| formula | symmetry | case | method | result |
|---|---|---|---|---|
| Y5HfAl3Si6 | Imm2 | - | r2SCAN meta-GGA | compression modulus 100 GPa |
| B2 LuPd | - | (1 1 0) slab | r2SCAN+rVV10 | WF 3.6 eV |
| Ni2PtIrO8 | Cmmm | - | r2SCAN meta-GGA | maximum on-site magnetic moment 1.46 Bohr magnetons; net magnetization 0.00 T; modulus of the electron spin polarization P(E_F) 0.00 %; lowest energy among non-FM spin configurations, referenced to FM -6.9 meV per magnetic atom |
| BiAs | Pnma | - | r2SCAN+rVV10 | compression modulus 32 GPa |